First-principles data

| crystal | symmetry | system | method | remark | result | expt. |
|---|---|---|---|---|---|---|
| WOs5Al7 | I4mm | - | r²SCAN | - | cell volume per atom 13.9 Å³/atom | - |
| CrTi2N3 | C2/m | - | r²SCAN | - | cell volume per atom 9.3 Å³/atom | - |
| CaY3CuAu3Si4(1 0 1) slab | Cmcm | - | r²SCAN | - | surface energy γ 1.16 J m⁻² | - |
| LaNb3O9(10-10) slab | P63/m | - | r²SCAN | - | VBM depth below vacuum (semi-local functional) 8.01 eV; electron affinity (semilocal DFT) 4.14 eV | - |
| Ni3Pt7(3 1 0) slab | C2/m | - | r²SCAN | - | surface energy γ 1.83 J m⁻² | - |
| CaNb3C3 | I4132 | - | r²SCAN | - | heat of formation -0.28 eV per atom | - |
| Ca3MgO(2 1 0) slab | Pm-3m | - | r²SCAN | - | vacuum work function 2.93 eV | - |
| La8LuSc7SbAsSe12S8Br2(0 1 1) slab | P1 | - | r²SCAN | - | surface energy γ 0.66 J m⁻² | - |
| BaNi2P4 | Cccm | (013) surface, no spin | PBEsol | - | vacuum work function 3.93 eV | - |
| Hf24Os30Ga11 | I4/m | - | r²SCAN | - | cell volume per atom 16.3 Å³/atom | - |
| ZrCu4Cd | F-43m | (110) surface | r²SCAN | - | vacuum work function 4.47 eV | - |
| Li2S2O7 | Pnma | - | DD-r²SCANH | - | calculated E_gap 10.84 eV | - |
| Sn2O(SO4) | P-421c | - | r²SCAN | - | cell volume per atom 16.9 Å³/atom | - |
| Cu2HgSiTe2Se2 | C2 | - | HSE06 | - | calculated minimum direct band gap 0.84 eV | - |
| Na2LiBa4AgTe4F4 | P-4m2 | - | r²SCAN+rVV10 | - | theoretical density 5.24 g/cc; ΔE vs. competing phases 22 meV/atom; atomisation energy per atom 4.32 eV per atom | - |
| Ti5Re3Pt(11-20) slab | P3m1 | - | r²SCAN | - | E_ad (intact CH4, r2SCAN) -0.16 eV | - |
| MgF2 | I41/amd | - | r²SCAN+rVV10 | - | shear modulus of elasticity 34 GPa; modulus of elasticity 90 GPa | MgF2 (P42/mnm): shear modulus = 54.7 GPa; MgF2 (tetragonal, P42/mnm): Young's modulus = 138.5 GPa |
| ZrSiN | P4/nmm | (001) surface | r²SCAN | - | surface energy γ 0.38 J m⁻² | - |
| Li2Al2W3TeO16 | P2 | neutral vacancy on the O sublattice (VO) | r²SCAN | - | total magnetic moment change ΔM upon vacancy formation 0.00 Bohr magnetons | - |
| PtCuAs4 | P21/c | (100) surface, slab: large | r²SCAN | - | energy of oxygen adsorption with the regularized-restored SCAN (r²SCAN) functional 1.08 eV; OH adsorption energy (r2SCAN) 0.07 eV; E_ads(O) − E_ads(OH) (r²SCAN) 1.02 eV | - |
| Mg2ZnBeTe4 | Pmn21 | - | r²SCAN+rVV10 | - | theoretical density 4.51 g/cc; ΔE vs. competing phases 35 meV/atom; atomisation energy per atom 3.12 eV per atom | - |
| TbMg2Ni | Cmcm | - | r²SCAN | 4f moments left out | magnetic moment per atom 0.00 Bohr magnetons per atom | - |
| CdGeAs2 | Pmc21 | - | HSE06 | - | calculated E_gap 0.00 eV | CdGeAs2 (I-42d): band gap = 0.53 eV (0 K) |
| SrHfN2 | P63/mmc | - | r²SCAN | - | calculated minimum direct band gap 1.40 eV | - |
| YFe4Ge2 | P42/mnm | - | r²SCAN | - | shear modulus of elasticity 31 GPa; modulus of elasticity 87 GPa | - |
| PaPt3 | Pm-3m | - | r²SCAN | - | heat of formation -0.92 eV per atom | - |
| Sc2Cr2C3 | C2/m | - | r²SCAN | - | K_0 171 GPa | - |
| Ca24Sn3TeO32 | Pm-3m | - | a learned potential, harmonic, on a structure that the potential relaxed and DFT didn't | - | frequency of the softest zone-centre optic mode with a machine-learning interatomic potential (negative when imaginary) 60 cm^-1; highest zone-centre mode wavenumber from an ML force field neglecting LO/TO splitting 566 cm^-1; lowest phonon frequency at cell-doubling wavevectors from a machine-learning potential (negative if imaginary) 50 cm^-1; largest imaginary phonon frequency from a machine-learning potential (given as negative, 0 if none) 0 cm^-1; highest phonon frequency from a machine-learned interatomic potential 600 cm^-1; average phonon frequency from a machine-learning interatomic potential 311 cm^-1 | - |
| MgAl2S4 | R-3m | - | r²SCAN+rVV10 | - | heat of formation -1.38 eV per atom | - |
| Ag2HgSnTeSe3 | Cm | - | r²SCAN+rVV10 | - | cell volume per atom 28.9 Å³/atom | - |
| KNaGa2O(BO3)2 | P-31c | - | r²SCAN | - | calculated E_gap 4.60 eV | - |
| Gd2YMg2Si3O11N | I-4 | - | r²SCAN | - | K_0 166 GPa | - |